[r²SCAN+rVV10] HF/h-BN (freestanding monolayer), coverage 0.74 × 10¹⁴ cm⁻², molecular state (remark: not checked against measurements): adsorption energy (negative if bound) = -0.22 eV
[RPBE//rev-vdW-DF2] SiH2I2 adsorbed on Si-terminated TaSi2(10-12) (remark: the same calculation in rev-vdW-DF2 missed its lab check; some starts fell apart, so it may be short-lived): adsorption energy (negative if bound) = 0.06 eV, formation energy (against HI(g), SiH4(g) and H2(g)) = -1.17 eV
[HSE06-D3//r²SCAN+rVV10] SiH3Me adsorbed on hydroxylated α-Al2O3(0001), with 15.3 bridging OH per nm², coverage 0.73 per nm², intact (remark: not checked against measurements): adsorption energy (negative if bound) = -0.45 eV
[ωB97M-V//r²SCAN+rVV10] InCl3 adsorbed on hydroxylated wurtzite ZnO(10-10), with 3.0 terminal OH, 3.0 bridging OH and 3.0 H2O per nm², coverage 0.75 per nm², intact (remark: not checked against measurements; counts from the monomer, though the vapour can be largely dimers; a bond of the surface opens): adsorption energy (negative if bound) = -2.38 eV
[rev-vdW-DF2] CH3CH2OH on Ru(0001) in the presence of preadsorbed EtCp (1.9 ligands/nm²), 1.59 nm² surface supercell (remark: this method missed its lab check on clean surfaces): adsorption energy (negative if bound) = -0.65 eV
[RPBE-D3//r²SCAN+rVV10] W(NtBu)2(NMe2)2 adsorbed on amorphous Si3N4 with 4.3 NH2 and 4.3 NH per nm², coverage 0.43 × 10¹⁴ cm⁻², molecular state (remark: not checked against measurements; partly dissociated, with a bond stretched by over 18%; one small patch, and a learned potential made the glass; the surface is metastable, as it has a lower form; a bond of the surface opens): adsorption energy (negative if bound) = -1.33 eV
[RPBE-D3//r²SCAN+rVV10] SiMe3(OMe) adsorbed on amorphous SiO2 with 2.1 OSiMe3 and 2.1 OH per nm², coverage 0.69 per nm², intact (remark: not checked against measurements; one small patch, and a learned potential made the glass): adsorption energy (negative if bound) = -0.69 eV
[optB88-vdW//rev-vdW-DF2] atomic chlorine adsorbed on rhodium (111) (remark: the same calculation in rev-vdW-DF2 missed its lab check): adsorption energy (negative if bound) = -3.52 eV, formation energy (against HCl(g) and H2(g)) = -1.32 eV
[rev-vdW-DF2] (CH3)3CNH2/TiN(100) with mixed N/Ti termination (remark: this method missed its lab check): adsorption energy (negative if bound) = -1.07 eV, formation energy (against CH4(g), NH3(g) and H2(g)) = 1.53 eV
[RPBE-D3//r²SCAN+rVV10] SiH3(NEt2) adsorbed on fluorinated monoclinic HfO2(-111), with 18.3 F per nm², coverage 0.76 × 10¹⁴ cm⁻², molecular state (remark: not checked against measurements; the surface is metastable, as it has a lower form; a bond of the surface opens): adsorption energy (negative if bound) = -0.67 eV
[vdW-DF2] HN(CH3)2 on clean Pd(111), coverage 0.95 × 10¹⁴ cm⁻², molecular state (remark: the same calculation in r2SCAN+rVV10 missed its lab check): adsorption energy (negative if bound) = -0.99 eV
[r²SCAN+rVV10] AlEt3 adsorbed on a free monolayer of WSe2, coverage 0.66 × 10¹⁴ cm⁻², molecular state (remark: not checked against measurements; counts from the monomer, though the vapour can be largely dimers): adsorption energy (negative if bound) = -0.75 eV
[r²SCAN+rVV10] TaCl5 on clean CoSi2(111) with a Si-Co-Si trilayer termination, coverage 0.91 × 10¹⁴ cm⁻², molecular state (remark: not checked against measurements; at best metastable, as a reacted form is lower in r2SCAN+rVV10): adsorption energy (negative if bound) = -1.51 eV
[optB88-vdW//rev-vdW-DF2] TaF3 adsorbed on Al-terminated Al3Ta(110) (remark: the same calculation in rev-vdW-DF2 missed its lab check): adsorption energy (negative if bound) = -3.38 eV, formation energy (against Ta(s), HF(g) and H2(g)) = -4.35 eV
[RPBE-D3//r²SCAN+rVV10] CO2 on the Si(100)-(2×1):H surface, one H on every dimer atom, coverage 0.85 × 10¹⁴ cm⁻², molecular state (remark: not checked against measurements; at best metastable, as a reacted form is lower in r2SCAN+rVV10): adsorption energy (negative if bound) = -0.14 eV
[rev-vdW-DF2//r²SCAN+rVV10] dicobalt hexacarbonyl tert-butylacetylene adsorbed on bare bixbyite Y2O3(111), coverage 0.52 × 10¹⁴ cm⁻², molecular state (remark: not checked against measurements): adsorption energy (negative if bound) = -2.37 eV